First-principles data

BaSrYCu4O8 (Amm2) by r2SCAN meta-GGA → V/N 13 Å^3/atom